interstitial N at the coincidence interface of B20 CoSi(001) with TiN(001), one impurity atom per 0.77 nm², near-coincidence match of 4:9 surface cells, in-plane rotation 0°, misfit accommodated by straining TiN -2.4% and -2.4% by r2SCAN (remark: this method missed its lab check; an idealized interface, with no sites tried inside the TiN; the host has moments that may be an artifact; the interface was relaxed in a higher electronic state) → Rice-Wang ΔW_sep per solute, solute retained on the cleaved CoSi surface (< 0 embrittling) 0.03 eV, solute effect on work of separation, ΔW_sep per unit area, solute on the CoSi cleavage surface 0.01 J/m2
interstitial C at the coincidence interface of RuAl(110) with Ta-terminated WC-type TaN(0001), one solute atom per 1.51 nm², matched at 6:10 surface cells, rotated by 24.7°, TaN strained by 1.6% and -0.5% by r2SCAN (remark: this method missed its lab check; an idealized interface, with no sites tried inside the TaN; a lower, rearranged form isn't counted; the host has moments that may be an artifact; the conductor would break within itself first) → Rice-Wang ΔW_sep per solute, solute retained on the cleaved RuAl surface (< 0 embrittling) 0.21 eV, solute effect on work of separation, ΔW_sep per unit area, solute on the RuAl cleavage surface 0.02 J/m2
Cl substituting for Al at the coincidence interface of Al-terminated θ-CuAl2(001) with TiN(001), one impurity atom per 0.72 nm², near-coincidence match of 1:4 surface cells, in-plane rotation 0°, misfit accommodated by straining TiN 0.3% and 0.3% by PBEsol (remark: the same calculation in r2SCAN missed its lab check; an idealized interface, with no sites tried inside the TiN) → Rice-Wang ΔW_sep per solute, solute retained on the cleaved CuAl2 surface (< 0 embrittling) -2.35 eV
P substituting for Ni at the Σ9 (221)[1-10] symmetric tilt grain boundary in CsCl-type NiAl, one solute atom per 0.74 nm² by RPBE (remark: not checked against measurements; the cut leaves faces that lie above the crystal's plain ones) → Rice-Wang change in work of separation per solute atom, solute at its most stable site on either fracture surface (negative if embrittling) -1.87 eV
Al-site W at the [1-10] symmetric tilt Σ3 (112) grain boundary in CsCl-type IrAl, one segregated atom for every 0.88 nm² of boundary by RPBE (remark: not checked against measurements) → Rice-Wang change in work of separation per solute atom, solute at its most stable site on either fracture surface (negative if embrittling) -1.01 eV
Cu-site Zn at the symmetric tilt grain boundary with (101) boundary plane and [010] tilt axis in θ-CuAl2, one segregated atom for every 0.92 nm² of boundary by r2SCAN (remark: not checked against measurements; a lower structure of the clean boundary exists) → Rice-Wang change in work of separation per solute atom, solute at its most stable site on either fracture surface (negative if embrittling) -0.49 eV, change in the Griffith work of interfacial separation due to the solute (most stable site on either fracture surface) -0.09 J/m2, fracture-surface segregation energy, lowest over the sites of both surfaces, relative to substitutional solute in bulk CuAl2 (negative = attractive) -0.51 eV
interfacial In in the Cu(111)/N-TaN(0001) coincidence interface (N-terminated TaN, WC structure type), one impurity atom per 0.66 nm², near-coincidence match of 4:3 surface cells, in-plane rotation 30°, misfit accommodated by straining TaN -0.6% and -0.6% by r2SCAN (remark: this method missed its lab check; an idealized interface, with no sites tried inside the TaN; the fracture surfaces are metastable) → Rice-Wang change in cleavage work per impurity atom (negative when embrittling), impurity left on the Cu side of the cleaved interface -1.24 eV, change in the Griffith work of interfacial separation due to the solute (solute on the Cu fracture surface) -0.30 J/m2
interstitial N at the Σ11 (113)[1-10] symmetric tilt grain boundary in L12 Al3Sc, one segregated atom for every 1.11 nm² of boundary by PBEsol (remark: not checked against measurements) → change in ideal work of separation per segregant atom, Rice-Wang thermodynamic model, segregant remaining at its as-fractured site (negative if embrittling) 0.01 eV
H segregant at the coincidence interface between Rh(111) and β-Si3N4(0001), one impurity atom per 1.56 nm², near-coincidence match of 25:3 surface cells, in-plane rotation 30°, misfit accommodated by straining Si3N4 2% and 2% by r2SCAN (remark: this method missed its lab check; an idealized interface, with no sites tried inside the Si3N4; the host has moments that may be an artifact) → Rice-Wang change in cleavage work per impurity atom (negative when embrittling), impurity left on the Rh side of the cleaved interface -0.12 eV, change in the Griffith work of interfacial separation due to the solute (solute on the Rh fracture surface) -0.01 J/m2
interstitial F at the metastable form of the coincidence interface of Al3Sc(111) with N-terminated wurtzite AlN(000-1), one impurity atom per 1.16 nm², near-coincidence match of 4:13 surface cells, in-plane rotation 13.9°, misfit accommodated by straining AlN 3.2% and 3.2% by PBEsol (remark: the same calculation in r2SCAN missed its lab check; an idealized interface, with no sites tried inside the AlN; the clean interface may be only metastable; the conductor would break within itself first; the fracture surfaces are metastable) → Rice-Wang ΔW_sep per solute, solute retained on the cleaved Al3Sc surface (< 0 embrittling) -1.58 eV
phosphorus substituted for silicon at the (113) twin boundary in C54-structured TiSi2, 1 solute atom per 0.72 nm², axes chosen with a < b < c by PBEsol (remark: not checked against measurements; the fracture surfaces are metastable) → change in ideal work of separation per segregant atom, Rice-Wang thermodynamic model, segregant remaining at its as-fractured site (negative if embrittling) -0.36 eV
interstitial C at the coincidence interface of B20 CoSi(001) with Ru(0001), one solute atom per 0.96 nm², matched at 5:15 surface cells, rotated by 11.6°, Ru strained by 2.5% and -1.4% by RPBE (remark: the same calculation in r2SCAN missed its lab check; an idealized interface, with no sites tried inside the Ru; the interface was relaxed in a higher electronic state; the host has moments that may be an artifact; the conductor would break within itself first) → Rice-Wang ΔW_sep per solute, solute retained on the cleaved CoSi surface (< 0 embrittling) 0.62 eV
interstitial F at the Σ5 (210)[001] symmetric tilt grain boundary in RuAl with the CsCl structure, one segregated atom for every 1.19 nm² of boundary by r2SCAN (remark: not checked against measurements; the host has moments that may be an artifact) → change in ideal work of separation per segregant atom, Rice-Wang thermodynamic model, segregant remaining at its as-fractured site (negative if embrittling) -3.41 eV, change in the Griffith work of interfacial separation due to the solute (solute left at the site where cleavage finds it) -0.46 J/m2, interstitial free-surface segregation energy relative to bulk RuAl, solute left where the cleavage places it (negative when bound) -5.15 eV
Al at the coincidence interface of Rh(111) with O-terminated α-quartz SiO2(0001), one solute atom per 0.81 nm², matched at 13:4 surface cells, rotated by 13.9°, SiO2 strained by -1.5% and -1.5% by RPBE (remark: the same calculation in r2SCAN missed its lab check; an idealized interface, with no sites tried inside the SiO2; a lower, rearranged form isn't counted; the fracture surfaces are metastable; the bare oxygen-rich face may have a lower form) → Rice-Wang change in cleavage work per impurity atom (negative when embrittling), impurity left on the Rh side of the cleaved interface 1.23 eV
Ru at the Σ13 (431)[-111] STGB in fcc Cu, one segregated atom for every 0.98 nm² of boundary by r2SCAN (remark: only its sign was checked against measurements) → Rice-Wang change in work of separation per solute atom, solute at its most stable site on either fracture surface (negative if embrittling) 0.13 eV, change in the Griffith work of interfacial separation due to the solute (most stable site on either fracture surface) 0.02 J/m2
NiSi2 (fluorite, C1), Σ11 (113)[1-10] symmetric tilt GB, S on Ni site, one segregated atom for every 0.72 nm² of boundary by PBEsol (remark: not checked against measurements) → change in ideal work of separation per segregant atom, Rice-Wang thermodynamic model, segregant remaining at its as-fractured site (negative if embrittling) -1.84 eV
nickel at the coincidence-lattice interface of copper (111) with the nitrogen-terminated (111) face of TiN, one impurity atom per 0.66 nm², near-coincidence match of 4:3 surface cells, in-plane rotation 30°, misfit accommodated by straining TiN -2.4% and -2.4% by PBEsol (remark: the same calculation in r2SCAN missed its lab check; an idealized interface, with no sites tried inside the TiN) → Rice-Wang ΔW_sep per solute, solute retained on the cleaved TiN surface (< 0 embrittling) -0.12 eV
Co at the Σ5 (210)[001] symmetric tilt grain boundary in fcc Ir, one solute atom per 0.83 nm² by RPBE (remark: only its sign in r2SCAN was checked against measurements; the fracture surfaces are metastable) → Rice-Wang change in work of separation per solute atom, solute at its most stable site on either fracture surface (negative if embrittling) -0.40 eV
interfacial Cu in the Mo(110)/Ti-TiN(111) coincidence interface (Ti-terminated TiN), one impurity atom per 0.98 nm², near-coincidence match of 14:13 surface cells, in-plane rotation 0.8°, misfit accommodated by straining TiN 0.2% and -2.7% by PBEsol (remark: the same calculation in r2SCAN missed its lab check; an idealized interface, with no sites tried inside the TiN) → Rice-Wang ΔW_sep per solute, solute retained on the cleaved TiN surface (< 0 embrittling) -0.41 eV
oxygen at the coherent Ir(111)//Ru(0001) interphase boundary, solute coverage 1 atom per 0.77 nm², 1:1 coincidence cell, 0° rotation, Ru strained 0.5% and 0.5% by PBEsol (remark: the same calculation in r2SCAN missed its lab check; an idealized interface, with no sites tried inside the Ru; the conductor would break within itself first) → Rice-Wang change in cleavage work per impurity atom (negative when embrittling), impurity left on the Ru side of the cleaved interface -4.42 eV
Cl substituting for Al at the coincidence interface of Al3Sc(111) with N-terminated TiN(111), one impurity atom per 0.87 nm², near-coincidence match of 1:4 surface cells, in-plane rotation 0°, misfit accommodated by straining TiN -3.4% and -3.4% by r2SCAN (remark: this method missed its lab check; an idealized interface, with no sites tried inside the TiN; the fracture surfaces are metastable; the conductor would break within itself first) → Rice-Wang ΔW_sep per solute, solute retained on the cleaved Al3Sc surface (< 0 embrittling) -2.48 eV, solute effect on work of separation, ΔW_sep per unit area, solute on the Al3Sc cleavage surface -0.46 J/m2
Al-site W at the [1-10] symmetric tilt Σ3 (112) grain boundary in CsCl-type RhAl, one segregated atom for every 0.87 nm² of boundary by RPBE (remark: not checked against measurements) → Rice-Wang change in work of separation per solute atom, solute at its most stable site on either fracture surface (negative if embrittling) -0.45 eV
hydrogen segregated at the Ru(0001)∥Ta-terminated WC-type TaN(0001) coincidence interface, one impurity atom per 1.01 nm², near-coincidence match of 16:13 surface cells, in-plane rotation 13.9°, misfit accommodated by straining TaN 2.2% and 2.2% by RPBE (remark: the same calculation in r2SCAN missed its lab check; an idealized interface, with no sites tried inside the TaN; the conductor would break within itself first) → Rice-Wang change in cleavage work per impurity atom (negative when embrittling), impurity left on the Ru side of the cleaved interface -0.42 eV
Ta at the Cu(111)/3C-SiC(111) coincidence interface with Si-terminated SiC, one impurity atom per 0.72 nm², near-coincidence match of 13:9 surface cells, in-plane rotation 13.9°, misfit accommodated by straining SiC -1.4% and -1.4% by PBEsol (remark: the same calculation in r2SCAN missed its lab check; an idealized interface, with no sites tried inside the SiC; the conductor would break within itself first; includes a transfer of charge that parted faces wouldn't have) → Rice-Wang ΔW_sep per solute, solute retained on the cleaved SiC surface (< 0 embrittling) 1.38 eV